Within r2SCAN, Mg2Ag3 (space group C2/m) is found to have a volume of 18.0 Å³ per atom.